DFT results

When InAlSnCl6 in Pc is calculated with r²SCAN, the magnetization M is 0.00 μB per atom.
We ran GGA-PBE on SrRh2Zn2 in I4/mmm and found that its heat of formation is -0.31 eV atom⁻¹.
When LiCl·H2O in Cmcm is calculated with r2SCAN+D3, the calculated lowest direct bandgap is 6.27 eV.
When FeRh2Cd in Fm-3m is calculated with r²SCAN, the magnetization M is 1.14 μB per atom.
We ran r2SCAN+U on orthorhombic KNiCoF₆ in Cccm and found that its calculated lowest direct bandgap is 1.72 eV.
We ran r2SCAN+U on Mn2VSbO6 in P1 and found that its calculated lowest direct bandgap is 1.43 eV.
When tetragonal BaLuCuFeO₅ in P4mm is calculated with r2SCAN+U, the maximum on-site magnetic moment is 3.72 Bohr magnetons, the saturation magnetization is 0.00 T and the E(lowest non-FM order) − E(FM) is -122 meV per magnetic atom.
We ran HSE06+D3 on hexagonal LiNbSe₂ in P6₃/mmc and found that its calculated lowest direct bandgap is 1.94 eV and its volumetric mass density is 6.41 g/cm³.